Simulation summary

crystal & symmetry & case & method & remark & result \\
\hline
tungsten semicarbide (W$_2$C) & P-31m & Mg interstitial & RPBE on r²SCAN geometries & not checked against measurements & Mg defect formation energy (reference: elemental bulk Mg) 5.73 eV \\
tungsten carbide (WC) & P-6m2 & substitutional Os impurity at the W site & r²SCAN & not checked against measurements & dissolution energy of Os with elemental bulk Os and W as reference states 1.01 eV \\
extra strontium atom in phosphosilicate glass with a 1:8 P-to-Si ratio & - & q = +2 e, Fermi level in mid-gap, arithmetic mean over the global-minimum sites of the cells & HSE06 on r²SCAN geometries & not checked against measurements; the glass is a bond-switching model & E$_{sol}$ (ref. free Sr atom) -4.91 eV \\
amorphous SiBCN with 8% H (modelled as Si28B24N54C8H10) & - & one NO molecule, at one cell's lowest site, centred 3.01 Å from the nearest atom of the undisturbed glass, closest contact N to H 2.44 Å & PBE0-D3(BJ) on r²SCAN+rVV10 geometries & not checked against measurements; the glass is a bond-switching model; the search can miss sites where the gas takes an electron or reacts; for the intact gas, which may also react with the glass & dissolution energy (referenced to the free gas, negative if favorable) -0.40 eV \\